Calculated properties

rev-vdW-DF2 gives the band of the Co-C stretch of CH bonded to two C and Co (mixed with the skeletal bend at CH bonded to two C and Co; one mode per cell) at the reacting site after the step CoCp(CO)2 → Co(C5H5)(CO)* + CO* on bare Ru(0001) surface (in-plane cell area of 1.0 nm²) (remark: such values missed their lab check in r2SCAN+rVV10; the product may have lower forms) a vibrational frequency in the harmonic approximation of 345 1/cm.

PBEsol at r²SCAN's lattice gives the Ti_Hf-H_i associate in ordered Hf0.5Zr0.5O2 (Pc, #7) (polar orthorhombic phase, Hf and Zr in alternate (001) planes, charge -3, C1 symmetry, local vibrational mode: the highest of 3) a vibrational frequency in the harmonic approximation of 1488 1/cm.

r²SCAN+rVV10 predicts that the band of the bend of OH bonded to Hf and Si (the higher in wavenumber of 2 such; one mode per cell) at the reacting site after the step Hf-O-H* + InMe3 → Hf-O-InMe2* + CH4 (earlier: HfCl4 binds at O-H and loses Cl as HCl, then H2O replaces the grafted group's Cl with OH, releasing HCl (three times)) on OH-terminated α-cristobalite SiO2(101) with 4.9 single Si-OH groups per nm² (in-plane cell area of 1.6 nm²) (remark: such values missed their lab check in r2SCAN+rVV10; the product may have lower forms) has a vibrational frequency in the harmonic approximation of 983 1/cm.

r²SCAN predicts that the C_O-Si_Al associate in sapphire (Al2O3) (charge +1, C1 symmetry, local vibrational mode: the only one, shared by the defect's C and Si) (remark: its lab check passed, but had no case like this) has a vibrational frequency in the harmonic approximation of 946 1/cm, a harmonic frequency with the defect's ²⁸Si replaced by ³⁰Si of 939 1/cm and a harmonic frequency with ¹³C substituted for ¹²C at the defect C atom of 921 1/cm.

rev-vdW-DF2 gives the band of the bend of OH bonded to two Hf (mixed with the symmetric Hf-O stretch of O bonded to two Hf; the 5th highest in wavenumber of 5 such; one mode per cell) at the reacting site after the step O-H* + (O)2HfCl2* → (O)3HfCl* + HCl (earlier: HfCl4 binds at O-H and loses Cl as HCl, then the grafted group loses Cl as HCl to another O-H; one surface proton had also moved) on hydroxylated (001) face of monoclinic-phase HfO2 with bridge-bonded OH at an areal density of 7.6 nm⁻² (in-plane cell area of 1.1 nm²) (remark: such values missed their lab check in r2SCAN+rVV10; the product may have lower forms; less sure, as it couples to atoms that were held) a vibrational frequency in the harmonic approximation of 588 1/cm.

HSE06 at r²SCAN's lattice gives the Ag_Zn-Al_Zn associate in ZnO (charge +1, C1 symmetry, local vibrational mode: the 2nd highest of 8, mainly a stretch of O-Al) (remark: its lab check passed, but had no case like this) a vibrational frequency in the harmonic approximation of 701 1/cm.

RPBE at r²SCAN's lattice predicts that C on Si's site next to Ga on Si's site in 4H-SiC (P63mc) (4H polytype, charge -1, Cs symmetry, local vibrational mode: the 2nd highest of 4, mostly of atoms other than the defect's C, in a phonon gap) (remark: its lab check passed, but had no case like this) has a vibrational frequency in the harmonic approximation of 695 1/cm.

rev-vdW-DF2 predicts that the band of the antisymmetric Si-H stretch of SiH2 bonded to two Ge (one mode per cell) at the reacting site before the step SiH2* → SiH* + H* (bridging neighbouring atoms of two dimers in one row (Ge and Ge)) on otherwise clean Si(001)-(2×1) surface (in-plane cell area of 2.4 nm²) has a vibrational frequency in the harmonic approximation of 2109 1/cm.

r²SCAN+rVV10 gives the band of the Al-O stretch of OH bonded to Al and In (one mode per cell) at the reacting site before the step O-H* + O-AlCl2* → (O)2AlCl* + HCl (earlier: AlCl3 monomer binds at O-H and loses Cl as HCl) on amorphous InGaZnO4 with 6.9 OH per nm² (1.2 nm² cell) (remark: such values missed their lab check in r2SCAN+rVV10; one small patch, and a learned potential made the glass; other bonds also changed, which the equation doesn't show) a vibrational frequency in the harmonic approximation of 703 1/cm and a harmonic freq. (deuterated, H → D) of 699 1/cm.

HSE06 at r²SCAN's lattice predicts that the B_Ga-Ca_Ga associate in GaN (charge -1, Cs symmetry, local vibrational mode: the 2nd highest of 8 found about its light atoms) (remark: the structure may be metastable in r2SCAN) has a vibrational frequency in the harmonic approximation of 915 1/cm.

rev-vdW-DF2 predicts that the band of the antisymmetric Hf-N stretch of N bonded to two C and Hf (mixed with the rock of CH3 bonded to N; symmetric N-C stretch of CH3 bonded to N; one mode per cell) at the reacting site after the step O-H* + Hf(NMe2)4 → O-Hf(NMe2)3* + HNMe2 on Ge(100)-(2×1):H,OH (one of each per dimer, OH at the same end of every dimer in a row) (in-plane cell area of 1.3 nm²) (remark: the product may have lower forms) has a vibrational frequency in the harmonic approximation of 529 1/cm.

RPBE at r²SCAN's lattice gives the Al_Zn-H_i associate in ZnTe (charge 0, C3v symmetry, local vibrational mode: the 2nd highest of 3, a bend or wag of H across its bond to Al, 2-fold degenerate) a harmonic vibrational frequency (64-site supercell, single k-point) of 700 1/cm.